## Al2CuCo2 (space group No. 166), biaxially strained by -2.4% in the (0001) plane
PBE results
remark: doubtful
strain energy per atom: 14.69 meV per atom
average in-plane stress (tensile positive): -7.141 GPa